InGaZnO₄ in the amorphous state, O atom (bonded to 1 In, 1 Ga and 1 Zn at 1.80 to 2.13 Å), defect-free, melt-quenched sample 7 | HSE06 on r2SCAN geometries (remark: such values missed their lab check; a learned potential made the glass) | quadrupole coupling C_Q of ¹⁷O: 4.49 MHz